DFT results

amorphous InGaZnO4 (cooled at 3 K/ps), Zn atom (bonded to 4 O; to 5 O without the defect; 2.55 Å from the defect) at an O vacancy holding two H (charge +2; as one H on metal and a hydroxyl; the missing O was bonded to 3 In and 1 Zn; nearest metals In at 2.1 Å, In at 2.1 Å, In at 2.6 Å, Zn at 2.7 Å and Ga at 3.2 Å) | r2SCAN (remark: not checked against measurements; a learned potential made the glass; without the cell's charged background, about 0.2 eV higher per unit of positive charge; with the core hole its sign may differ) | initial-state Zn 1s core-level binding energy shift relative to the Zn average in the defect-free film: 0.13 eV | initial-state zinc 1s core-electron binding energy minus that of the same atom without the defect: 0.25 eV